Calculated properties

PBEsol on r2SCAN geometries run on W interstitial in a-Si₄O₅N₂, defect charge 0, ensemble average over cells (remark: not checked against measurements; a learned potential made the glass; an electronic state is unsure) finished: migration energy barrier to a distance of 10 Å, referenced to the lowest site = 4.14 eV
r²SCAN run on interstitial Ga atom in Si-rich hydrogenated amorphous silicon nitride (a-SiN:H) containing 13 at.% H, defect charge +1, ensemble average over cells (remark: not checked against measurements; the glass is a bond-switching model) finished: migration energy barrier to a distance of 10 Å, referenced to the lowest site = 1.85 eV
r²SCAN run on an extra Al atom in amorphous GeSe, charge +2, mean over cells (remark: not checked against measurements; a learned potential made the glass; charge or spin leaves the guest in some cells; a lower path may be missing) finished: migration energy barrier to a distance of 10 Å, referenced to the lowest site = 1.80 eV
HSE06 on r2SCAN geometries run on interstitial Ag in phosphosilicate glass, one P to every eight Si, defect charge +1, ensemble average over cells (remark: not checked against measurements; the glass is a bond-switching model) finished: migration energy barrier to a distance of 10 Å, referenced to the lowest site = 1.05 eV